Simulation summary

Within rev-vdW-DF2, HCHO adsorbed on the Al-terminated Al₃Ti(110) surface is found to have a ΔZPE of adsorption of 0.09 eV, a work function change upon adsorption at one adsorbate per 1.4 nm² of -0.11 eV and an upper end of the adsorbate's harmonic vibrational spectrum of 2966 cm-1. SiCl2(CH3)2 adsorbed on Ni(111) was studied in rev-vdW-DF2, where its ΔZPE of adsorption equals 0 eV, its sum of net atomic Bader charges over the adsorbate equals 0.00 e, its work function change upon adsorption at one adsorbate per 0.85 nm² equals -0.52 eV and its upper end of the adsorbate's harmonic vibrational spectrum equals 3030 cm-1. AlH2(N(CH3)2) adsorbed on W(110) was studied in rev-vdW-DF2, where its ΔZPE of adsorption equals 0.05 eV, its sum of net atomic Bader charges over the adsorbate equals -0.15 e, its work function change upon adsorption at one adsorbate per 1.14 nm² equals -0.87 eV and its upper end of the adsorbate's harmonic vibrational spectrum equals 2994 cm-1. adsorbed Al(CH₃)₂Cl on Ru(0001) was studied in rev-vdW-DF2 (remark: some starts fell apart, so it may be short-lived), where its ΔZPE of adsorption equals -0.02 eV, its sum of net atomic Bader charges over the adsorbate equals 0.26 e, its work function change upon adsorption at one adsorbate per 1.02 nm² equals -0.72 eV and its upper end of the adsorbate's harmonic vibrational spectrum equals 3010 cm-1. Within rev-vdW-DF2, TaF₃ adsorbed on the Si-terminated TaSi₂(101̄2) surface (remark: some starts fell apart, so it may be short-lived) is found to have a ΔZPE of adsorption of 0.03 eV, a sum of net atomic Bader charges over the adsorbate of -0.07 e, a work function change upon adsorption at one adsorbate per 1.53 nm² of 0.36 eV and an upper end of the adsorbate's harmonic vibrational spectrum of 619 cm-1. Within rev-vdW-DF2, SiI₄ adsorbed on the Si-terminated NbSi₂(101̄2) surface (remark: some starts fell apart, so it may be short-lived) is found to have a ΔZPE of adsorption of 0.01 eV, a sum of net atomic Bader charges over the adsorbate of -0.14 e, a work function change upon adsorption at one adsorbate per 1.53 nm² of -0.35 eV and an upper end of the adsorbate's harmonic vibrational spectrum of 376 cm-1. Within rev-vdW-DF2, cyclo[CH₂CH₂CH₂CHCH] on Ru/Si-terminated CsCl-type RuSi(110) is found to have a ΔZPE of adsorption of 0.01 eV, a sum of net atomic Bader charges over the adsorbate of -0.08 e, a work function change upon adsorption at one adsorbate per 0.97 nm² of -0.88 eV and an upper end of the adsorbate's harmonic vibrational spectrum of 3069 cm-1. Within rev-vdW-DF2, SiF₃N(CH₃)₂(ads) on the mixed Mo–Si termination of tetragonal MoSi₂(110) is found to have a ΔZPE of adsorption of 0.04 eV, a sum of net atomic Bader charges over the adsorbate of -0.06 e, a work function change upon adsorption at one adsorbate per 1.25 nm² of -0.42 eV and an upper end of the adsorbate's harmonic vibrational spectrum of 3019 cm-1. Within rev-vdW-DF2, Al(CH3CH(CH2)CH3)2(N(CH3)2) adsorbed on Al/Sc-terminated Al3Sc(111) is found to have a ΔZPE of adsorption of -0.02 eV, a sum of net atomic Bader charges over the adsorbate of -0.46 e, a work function change upon adsorption at one adsorbate per 2.03 nm² of -0.27 eV and an upper end of the adsorbate's harmonic vibrational spectrum of 2997 cm-1. cyclo-CH(CH₃)CH₂CH₂CH₂CH₂ adsorbed on Ir(211) was studied in rev-vdW-DF2, where its ΔZPE of adsorption equals -0.09 eV, its sum of net atomic Bader charges over the adsorbate equals 0.11 e, its work function change upon adsorption at one adsorbate per 1.09 nm² equals -0.84 eV and its upper end of the adsorbate's harmonic vibrational spectrum equals 3002 cm-1. adsorbed MoOCl₄ on Mo(110) was studied in rev-vdW-DF2 (remark: some starts fell apart, so it may be short-lived), where its ΔZPE of adsorption equals -0.01 eV, its sum of net atomic Bader charges over the adsorbate equals -2.28 e, its work function change upon adsorption at one adsorbate per 1.12 nm² equals 0.58 eV and its upper end of the adsorbate's harmonic vibrational spectrum equals 443 cm-1. Within rev-vdW-DF2, CH3CH(CH3)CH3 adsorbed on Al/Ni-terminated NiAl(110) is found to have a ΔZPE of adsorption of -0.01 eV, a sum of net atomic Bader charges over the adsorbate of -0.06 e, a work function change upon adsorption at one adsorbate per 0.94 nm² of -0.20 eV and an upper end of the adsorbate's harmonic vibrational spectrum of 2988 cm-1.